First-principles data

[GGA-PBE] Cs4NF (space group #12): min. internuclear distance = 2.854 Å
[GGA-PBE] PdAu3 (space group #12): min. internuclear distance = 2.859 Å
[GGA-PBE] Pd2SiGe (space group P21): min. internuclear distance = 2.447 Å
[GGA-PBEsol] GeHfO4 (space group #11): min. internuclear distance = 1.736 Å